Calculated properties

rev-vdW-DF2 gives the reaction CO2* → CO* + O* on Ru/Si-terminated CsCl-type RuSi(110) precovered with 12.3 O per nm² (0.97 nm² cell) (remark: the layer has a lower arrangement that the search missed; the surface itself rearranges; the layer rearranges into a lower form than its reference; the search may have missed a lower arrangement of the layer; may include a further rebuilding of the surface) an O–C distance in the transition state, breaking bond of 2.04 Å, an abs(ν_imag) at the TS, rigid slab of 223 1/cm, a net Bader charge of the adsorbate at the transition state of -1.24 e and a ZPE difference between transition state and initial state of -0.06 eV.
rev-vdW-DF2 gives OCHCC(O)O* dissociation to CHCC(O)O* + O* at the (100) surface of iridium (remark: the barrier may be too low, as DFT didn't follow the whole path) an O–C distance in the transition state, breaking bond of 2.22 Å, an abs(ν_imag) at the TS, rigid slab of 207 1/cm, a net Bader charge of the adsorbate at the transition state of -1.40 e and a ZPE difference between transition state and initial state of -0.08 eV.